Calculated properties

## monoclinic HfO₂, Nb_Hf–Y_Hf complex, charge -1, spin 1/2, about C1 symmetry, nucleus: O with 3 Hf at 2.10 to 2.28 Å and 1 Nb at 2.22 Å, 2.22 Å from the atom with the most spin
r2SCAN on HSE06 geometries results
remark: in a test radical the isotropic part was over 25% off the all-electron value
isotropic ¹⁷O HFCC: -2.67 MHz
¹⁷O anisotropic hfi parameter (A∥ − a)/2: -3.29 MHz

## α-Al₂O₃, Mg_Al–Zn_Al complex, charge 0, spin 1, about C1 symmetry, nucleus: O with 3 Al at 1.87 to 2.00 Å and 1 Zn at 2.05 Å, 2.63 Å from the atom with the most spin
r2SCAN on HSE06 geometries results
remark: in a test radical the isotropic part was over 25% off the all-electron value
isotropic ¹⁷O HFCC: -14.3 MHz
¹⁷O anisotropic hfi parameter (A∥ − a)/2: -14.1 MHz